crystal & space group & system & theory & remark & result \\
\hline
iron(111) surface & Fm-3m, cubic & 9.8 Å film & r2SCAN meta-GGA & doubtful & maximum spin magnetic moment on a single atom 3.058 μB \\
Hg₂OCl & P-1, triclinic & - & HSE06 hybrid DFT & - & computed largest gap near EF 2.781 eV; computed highest occupied to lowest unoccupied eigenvalue gap 2.781 eV \\
WSTe & Cm, monoclinic & neutral Te-on-S antisite (site 4 of 4), 24-atom cell, from the pure elements & HSE06 hybrid DFT & doubtful: it includes the strain energy of another functional's geometry & ΔEf 0.98 eV \\
W₄STe₇ & P1, triclinic & substitutional Mo on the W site (site 1 of 4), 1 in 8 & optB88-vdW & - & energy of substitution -0.55 eV \\
Ga₅AlP₂As₄ & P3m1, trigonal & neutral vacant P site (site 1 of 2), 36-atom cell & r2SCAN meta-GGA & - & average outward breathing displacement of the defect's nearest neighbours -0.176 Å; maximum host-atom displacement Δr_max 0.517 Å \\
GaAlSeS & P-3m1 & sheet, 2 layers & r²SCAN+D3(BJ) & - & ionization potential 6.43 eV \\
SnGeTe₂ & C2, monoclinic & neutral Te-on-Ge antisite (site 1 of 3), 36-atom cell, from the pure elements & HSE06 hybrid DFT & doubtful: it includes the strain energy of another functional's geometry & ΔEf 1.24 eV \\
CuZnTe₂(11-20) surface & P3m1, trigonal & 4.1 Å film & PBEsol+D3(BJ) & - & vacuum work function 5.31 eV \\
TaNO & C2/m, monoclinic & substitutional Ge on the Ta site (next to 3 N and 3 O), 1 in 12 & r²SCAN+rVV10 & doubtful: it includes the strain energy of another functional's geometry & energy of substitution 6.25 eV \\
V₃Pd₄ & Cmmm, orthorhombic & substitutional Ag on the Pd site (15-fold site), 1 in 16 & SevenNet-0 (machine-learned potential) & - & energy of substitution 0.85 eV \\
Ba₂TiSnO₆ & Fm-3m, cubic & substitutional Se on the O site, 1 in 24 & GW (G0W0 from r²SCAN) & - & computed largest gap near EF 4.120 eV; computed highest occupied to lowest unoccupied eigenvalue gap 4.120 eV \\
BaMg₂PtAu & I4mm, tetragonal & - & DFT (PBEsol) & - & B0 60 GPa \\